transition-state theory on HSE06-D3(BJ)//r²SCAN+rVV10 run on hydroxylated wurtzite ZnO(0001), with 5.6 bridging OH per nm², bis(ethylcyclopentadienyl)ruthenium adsorbed, 1.08 nm² cell (remark: not checked against measurements; the polar slab has an unscreened field) finished: Arrhenius Ea for molecular desorption at 250 °C = 1.07 eV, log10 of the molecular desorption rate constant in s⁻¹ at 150 °C = 5.0, log10 of the molecular desorption rate constant in s⁻¹ at 250 °C = 7.4, log10 of the molecular desorption rate constant in s⁻¹ at 350 °C = 9.0, log10 of the molecular desorption rate constant in s⁻¹ at 450 °C = 10.2
rev-vdW-DF2//r²SCAN+rVV10 run on Si(100)-(2×1) surface with one NH2 and one H per dimer and all NH2 groups aligned on one side of the row, reaction Si-H* + Hf(MeCp)2Me(OMe) → Si-Hf(MeCp)2(OMe)* + CH4 (Hf(MeCp)2Me(OMe) = methoxo(methyl)bis(methylcyclopentadienyl)hafnium), 1.18 nm² cell (remark: r2SCAN+rVV10 missed its lab check on barriers) finished: transition-state energy relative to the separated reactants = 0.75 eV
transition-state theory on rev-vdW-DF2//r²SCAN+rVV10 run on amorphous WO3 with 4.1 OH per nm² (a model of tungsten's native oxide), carrying the product of O-H* + Ru(dmpd)2 → O-Ru(dmpd)* + Hdmpd, H2 adsorbed, 1.46 nm² cell, gas at 10 Pa (remark: not checked against measurements; one patch of a glass that a learned potential made; the precursor's own reaction is doubtful) finished: log10(equilibrium coverage) of the molecularly adsorbed species at 250 °C, as a fraction of sites and with reactions neglected = -7.0
transition-state theory on rev-vdW-DF2//r²SCAN+rVV10 run on bare tungsten(110), reaction [C4H9S]* + MoO2Br2 → Br* + [C4H9S]MoO2Br* at a full inhibitor layer of butanethiol (bound by BuSH → C4H9S* + ½ H2; 6.1 per nm²), less one molecule per cell,, 1.48 nm² cell, gas at 10 Pa (remark: not checked against measurements; from a constrained structure, not a true saddle; the adsorbed precursor is ionized, so this holds only at about one per cell; the reference layer relaxed to a lower form; the top may be a constrained point on the way into the layer; with estimated vibrations) finished: Arrhenius parameter Ea for the rate constant from the adsorbed state at 400 °C = 0.77 eV, log10 of the rate constant from the adsorbed state in s⁻¹ at 400 °C = 6.4
transition-state theory on r²SCAN+rVV10 run on bare Cu(111), reaction Hf(NMe2)4 → C8H23HfN4* + H* (by C-H scission; Hf(NMe2)4 = tetrakis(dimethylamido)hafnium) at a full inhibitor layer of butyltrihydroxysilane (bound by Si(nBu)(OH)3 → SiC4H11O3* + ½ H2; 5.4 per nm²), less one molecule per cell,, 1.48 nm² cell, gas at 10 Pa (remark: not checked against measurements; from a constrained structure, not a true saddle; the final products' energy is unknown; the inhibitors move aside, over an unknown barrier; the reference layer relaxed to a lower form; with estimated vibrations) finished: log10 of the site-normalized net reaction rate in s⁻¹ at 150 °C, with competing channels neglected = -42.2, log10 of the site-normalized net reaction rate in s⁻¹ at 250 °C, with competing channels neglected = -35.2, log10 of the site-normalized net reaction rate in s⁻¹ at 350 °C, with competing channels neglected = -30.3
transition-state theory on rev-vdW-DF2//r²SCAN+rVV10 run on a-TiO2 (4.1 OH/nm²) bearing O-MoH(C5H5)2* formed by O-H* + Cp2MoH2 → O-MoH(C5H5)2* + H2, H2 adsorbed, 1.46 nm² cell (remark: not checked against measurements; one patch of a glass that a learned potential made) finished: Arrhenius Ea for molecular desorption at 250 °C = 0.01 eV, log10 of the molecular desorption rate constant in s⁻¹ at 150 °C = 12.3, log10 of the molecular desorption rate constant in s⁻¹ at 250 °C = 12.3, log10 of the molecular desorption rate constant in s⁻¹ at 350 °C = 12.3, log10 of the molecular desorption rate constant in s⁻¹ at 450 °C = 12.3
r²SCAN+rVV10 run on bare cubic-phase TaN(100) with a distortion, reaction MoCl5 → MoCl4* + Cl* at a full inhibitor layer of pyridine (bound by pyridine → C5H4N* + ½ H2; 5.2 per nm²), 1.54 nm² cell (remark: not checked against measurements; a product has no bond to the surface, and might desorb; its electronic state is in doubt; the ideal slab's distortion is peculiar to this cell; the reference layer relaxed to a lower form) finished: reaction energy before product desorption, relative to the separated reactants = -1.42 eV
transition-state theory on rev-vdW-DF2//r²SCAN+rVV10 run on AlN(0001), with NH2 on three in four of the top Al atoms and NH3 on the rest, carrying the product of N-H* + MoCp2H2 → N-MoH2(C5H5)* + CpH, H2 adsorbed, 1.00 nm² cell (remark: not checked against measurements; the polar slab has an unscreened field; the precursor's own reaction is doubtful) finished: log10 of the molecular desorption rate constant in s⁻¹ at 350 °C = 13.0, log10 of the molecular desorption rate constant in s⁻¹ at 450 °C = 13.0
transition-state theory on r²SCAN+rVV10 run on bare Mo(110), reaction MoCl5 → MoCl4* + Cl* at a full inhibitor layer of hexanethiol (bound by HexSH → C6H13S* + ½ H2; 5.9 per nm²), 1.54 nm² cell, gas at 10 Pa (remark: not checked against measurements; each molecule is taken to wait as the bound ion; from a constrained structure, not a true saddle; the adsorbed precursor is ionized, so this holds only at about one per cell; the inhibitors move aside, over an unknown barrier; the product can fall back, so it assumes a further step that takes 1 s; the top may be a constrained point on the way into the layer; with estimated vibrations) finished: log10 of the site-normalized net reaction rate in s⁻¹ at 250 °C, with competing channels neglected = -9.4, log10 of the site-normalized net reaction rate in s⁻¹ at 400 °C, with competing channels neglected = -7.3, log10 of the site-normalized net reaction rate in s⁻¹ at 550 °C, with competing channels neglected = -7.8
transition-state theory on rev-vdW-DF2//r²SCAN+rVV10 run on amorphous SiO2 slab bearing 4.1 surface Si-CH3 groups per nm², reaction Mo(PhEt)2 → Mo(PhEt)* + PhEt (Mo(PhEt)2 = bis(ethylbenzene)molybdenum), 1.45 nm² cell, gas at 10 Pa (remark: this method missed its lab check on sticking probabilities; a higher saddle may lie on the way; a lower path may exist; an unconfirmed saddle; from a constrained structure, not a true saddle; may include the release of crowding strain; one patch of a glass that a learned potential made; the slab may have a lower form) finished: log10 of the site-normalized net reaction rate in s⁻¹ at 150 °C, with competing channels neglected = -22.0, log10 of the site-normalized net reaction rate in s⁻¹ at 250 °C, with competing channels neglected = -16.8, log10 of the site-normalized net reaction rate in s⁻¹ at 350 °C, with competing channels neglected = -13.4, log10 of the site-normalized net reaction rate in s⁻¹ at 450 °C, with competing channels neglected = -10.9
r²SCAN+rVV10 run on amorphous HfO2 with 6.7 OH per nm², reaction [C6H4N3]* + HfCp(NMe2)3 → NMe2* + [C6H4N3]Hf(C5H5)(NMe2)2* (HfCp(NMe2)3 = (cyclopentadienyl)tris(dimethylamido)hafnium) at a full inhibitor layer of benzotriazole (bound by benzotriazole + OH* → C6H4N3* + H2O; 4.2 per nm²), 1.19 nm² cell (remark: not checked against measurements; a product has no bond to the surface, and might desorb; one patch of a glass that a learned potential made) finished: reaction energy before product desorption, relative to the separated reactants = -0.65 eV
transition-state theory on optB88-vdW//r²SCAN+rVV10 (no better than guessing on published processes) run on clean Ru(0001) compared with amorphous SiO2 with an OH density of 4.1 nm⁻², initial uptake of bis(1-dimethylamino-2-propoxo)nickel with no inhibitor, precursor at 10 Pa (remark: r2SCAN+rVV10 missed its lab check on sticking probabilities; first steps on ideal surfaces, not a film's selectivity; one patch of a glass that a learned potential made; the slab has a lower form; this approach missed its lab check on selectivity; uptake on Ru(0001) may be too high) finished: lg of the substrate-to-substrate uptake rate ratio, Ru(0001) divided by SiO2, T = 150 °C = 0.0, lg of the substrate-to-substrate uptake rate ratio, Ru(0001) divided by SiO2, T = 250 °C = 0.0, lg of the substrate-to-substrate uptake rate ratio, Ru(0001) divided by SiO2, T = 350 °C = 0.0
transition-state theory on HSE06-D3(BJ)//r²SCAN+rVV10 run on (0001) face of beta-Si3N4 with a mixed termination of 6.0 Cl and 6.0 NH per square nanometre, HfCl4 adsorbed, 1.50 nm² cell, gas at 10 Pa (remark: not checked against measurements) finished: log10(equilibrium coverage) of the molecularly adsorbed species at 250 °C, as a fraction of sites and with reactions neglected = -8.6
rev-vdW-DF2//r²SCAN+rVV10 run on bare ruthenium(10-10), reaction [C6H5N]H* + Hf(NMe2)4 → [C6H5N]Hf(NMe2)3* + HNMe2 (Hf(NMe2)4 = tetrakis(dimethylamido)hafnium) at a full inhibitor layer of aniline (bound by aniline → C6H6N* + ½ H2; 3.3 per nm²), 0.92 nm² cell (remark: not checked against measurements; its electronic state is in doubt; r2SCAN+rVV10's magnetism here may be an artefact) finished: transition-state energy relative to the separated reactants = 0.70 eV, reaction energy before product desorption, relative to the separated reactants = 0.13 eV, ΔE_rxn (separated reactants → separated products) = -0.20 eV
transition-state theory on optB88-vdW//r²SCAN+rVV10 (no better than guessing on published processes) run on bare Mo(110) versus α-cristobalite SiO2(101) with 4.9 Si-H per nm², initial uptake of bis(ethylbenzene)molybdenum with no inhibitor, precursor at 10 Pa (remark: r2SCAN+rVV10 missed its lab check on sticking probabilities; first steps on ideal surfaces, not a film's selectivity; the limits are for a further step that takes 1 s or no time; this approach missed its lab check on selectivity; uptake on H-terminated cristobalite is rough; uptake on Mo(110) may be too high) finished: lower-bound estimate of lg[R(Mo(110))/R(H-terminated cristobalite)], T = 150 °C = 15.7, lower-bound estimate of lg[R(Mo(110))/R(H-terminated cristobalite)], T = 250 °C = 13.5, lower-bound estimate of lg[R(Mo(110))/R(H-terminated cristobalite)], T = 350 °C = 12.0, upper-bound log10 uptake-rate ratio, Mo(110) to H-terminated cristobalite, at 150 °C = 24.6, upper-bound log10 uptake-rate ratio, Mo(110) to H-terminated cristobalite, at 250 °C = 21.1, upper-bound log10 uptake-rate ratio, Mo(110) to H-terminated cristobalite, at 350 °C = 18.3
HSE06-D3(BJ)//r²SCAN+rVV10 run on a-Al2O3 (7.2 OH/nm²), reaction Ru(acac)3 → Ru(acac)2* + acac* (Ru(acac)3 = tris(acetylacetonato)ruthenium), 2.22 nm² cell (remark: r2SCAN+rVV10 missed its lab check on barriers; a lower, reacted state exists; one patch of a glass that a learned potential made; the slab has a lower form) finished: activation barrier from the adsorbed state = 2.09 eV
transition-state theory on rev-vdW-DF2//r²SCAN+rVV10 run on clean (100)-oriented TiN surface, reaction [C6H6N]* + SiH3(NSi2H6) → NSi2H6* + [C6H6N]SiH3* at a full inhibitor layer of aniline (bound by aniline → C6H6N* + ½ H2; 4.5 per nm²), less one molecule per cell,, 1.78 nm² cell, gas at 10 Pa (remark: not checked against measurements; an unconfirmed saddle; the product can fall back, so it assumes a further step that takes 1 s; with estimated vibrations) finished: log10 of the site-normalized net reaction rate in s⁻¹ at 150 °C, with competing channels neglected = -16.9, log10 of the site-normalized net reaction rate in s⁻¹ at 250 °C, with competing channels neglected = -16.7, log10 of the site-normalized net reaction rate in s⁻¹ at 350 °C, with competing channels neglected = -16.6
ωB97M-V//r²SCAN+rVV10 run on 2×1-reconstructed Ge(100) with both atoms of each dimer terminated by one H apiece, reaction Ge-H* + HfCl4 → Ge-HfCl3* + HCl, 1.28 nm² cell (remark: not checked against measurements) finished: reaction energy before product desorption, relative to the separated reactants = 0.71 eV, ΔE_rxn (separated reactants → separated products) = 1.12 eV, E_des of the gaseous product = 0.41 eV
rev-vdW-DF2//r²SCAN+rVV10 run on disordered RuO2 layer on Ru(0001), with 3.8 OH per nm² (a model of ruthenium's native oxide), carrying the product of O-H* + Ru(tmm)(CO)3 → O-Ru(CO)3(tmm·H)*, reaction Ru(CO)3(tmm·H)* + H2 → RuH(CO)3(tmm·H)* + H* (with that H on an atom that held the fragment), 1.57 nm² cell (remark: not checked against measurements; its electronic state is in doubt; one patch of a glass that a learned potential made; the reference surface relaxed to a lower form) finished: activation barrier from the adsorbed state = 1.47 eV, transition-state energy relative to the separated reactants = 1.38 eV, reaction energy before product desorption, relative to the separated reactants = 0.54 eV
transition-state theory on optB88-vdW//r²SCAN+rVV10 run on bare cobalt(0001), reaction RuCpEt(CO)2 → C9H9O2Ru* + H* (by C-H scission; RuCpEt(CO)2 = dicarbonyl(cyclopentadienyl)(ethyl)ruthenium), 0.84 nm² cell, gas at 10 Pa (remark: r2SCAN+rVV10 missed its lab check on sticking probabilities; with estimated vibrations) finished: Arrhenius parameter Ea for the rate constant from the adsorbed state at 250 °C = 0.21 eV, log10 of the rate constant from the adsorbed state in s⁻¹ at 250 °C = 11.5, decadic logarithm of the reverse reaction rate constant, k in s⁻¹, at 250 °C = 10.4, log10 of the reactive sticking probability at 250 °C = 0.0
rev-vdW-DF2//r²SCAN+rVV10 run on bare platinum(111), reaction Ru(tmm)(CO)3 → C7H5O3Ru* + H* (by C-H scission; Ru(tmm)(CO)3 = tricarbonyl(trimethylenemethane)ruthenium) at a full inhibitor layer of pyridine (bound by pyridine → C5H4N* + ½ H2; 4.2 per nm²), 1.67 nm² cell (remark: not checked against measurements; the inhibitors move aside, over an unknown barrier) finished: transition-state energy relative to the separated reactants = 1.62 eV, activation barrier from the adsorbed state = 2.05 eV, shift of the transition-state energy by the inhibitor, inhibited less uninhibited surface, each at its best site = 3.94 eV, reaction energy before product desorption, relative to the separated reactants = 1.12 eV
optB88-vdW//r²SCAN+rVV10 run on OH-covered wurtzite CoO(0001) (5.7 bridging OH/nm²) as a model for the native oxide on Co, H2O adsorbed on a full inhibitor layer of butylphosphonic acid (bound by BuPO3H2 → PC4H10O3* + H*; 2.8 per nm²), 1.40 nm² cell (remark: r2SCAN+rVV10 missed its lab check on layers' densities and losses; includes a rearrangement of the surface; this method nearly closes the oxide's gap) finished: non-dissociative adsorption energy (negative if bound) = -0.59 eV
transition-state theory on r²SCAN+rVV10 run on bare Rh(111), reaction [C6H6N]* + Ru(tmm)(CO)3 → [C6H6N]Ru(tmm)(CO)2* + CO (Ru(tmm)(CO)3 = tricarbonyl(trimethylenemethane)ruthenium) at a full inhibitor layer of aniline (bound by aniline → C6H6N* + ½ H2; 3.0 per nm²), 0.99 nm² cell, gas at 10 Pa (remark: not checked against measurements; an unconfirmed saddle; r2SCAN+rVV10's magnetism here may be an artefact; with estimated vibrations) finished: log10 of the site-normalized net reaction rate in s⁻¹ at 150 °C, with competing channels neglected = -17.1, log10 of the site-normalized net reaction rate in s⁻¹ at 250 °C, with competing channels neglected = -14.3, log10 of the site-normalized net reaction rate in s⁻¹ at 350 °C, with competing channels neglected = -12.4